{"formula": "loellingite FeAs2", "case": "Mn-on-Fe substitution, 1 of 8 replaced", "xc": "MACE-MPA-0 (machine-learned potential)", "substitution energy [eV]": 0.1}